Simulation summary

formula	space group	case	functional	theoretical highest occupied to lowest unoccupied eigenvalue gap [eV]
trigonal As2Ge2Te5	P-3m1	Bi_Te center (next to 6 Ge), 20% Bi	r²SCAN+rVV10	0.000